- ScInCdSe3 [Cmcm, No. 63]: DFT (r2SCAN) (remark: doubtful: this method may have relaxed the cell to another structure than the given one) mean electron effective mass 0.64 electron masses
- LaYV2O8 [I-4m2, No. 119]: AM05 mean electron effective mass 1.13 electron masses
- K2WO4 [Fd-3m, No. 227]: DFT (r2SCAN) mean electron effective mass 0.57 electron masses
- Mg4AlNbO8 [F-43m, No. 216]: DFT-PBEsol (remark: doubtful) mean electron effective mass 2.71 electron masses
- CsLiSe [P-6m2, No. 187]: PBEsol+D3 mean electron effective mass 0.35 electron masses
- Sc2Se3 [R-3c, No. 167]: DFT-PBEsol mean electron effective mass 1.01 electron masses
- Ra2ZnWO6 [Fm-3m, No. 225]: DFT-PBEsol mean electron effective mass 1.37 electron masses
- SnSi9 [Imm2, No. 44]: DFT (r2SCAN) (remark: doubtful) mean electron effective mass 0.27 electron masses
- Pb4MgSe5 [R-3m, No. 166]: DFT-PBEsol mean electron effective mass 0.21 electron masses
- TiRhAs [F-43m]: DFT-PBEsol mean electron effective mass 0.59 electron masses
- InGa4P5 [Imm2, No. 44]: r²SCAN+D3(BJ)-ATM mean electron effective mass 0.33 electron masses
- BeCd3Se2Te2 [C2, No. 5]: DFT-PBEsol mean electron effective mass 0.10 electron masses
- Cs2SrH4 [I4/mmm, No. 139]: WC mean electron effective mass 0.65 electron masses
- Hg2Zn3S5 [R3m, No. 160]: DFT-PBEsol mean electron effective mass 0.07 electron masses
- Ca3SSe2 [Immm, No. 71]: DFT (r2SCAN) (remark: doubtful) mean electron effective mass 0.41 electron masses
- NaSnAs [P3m1]: DFT-PBEsol mean electron effective mass 0.22 electron masses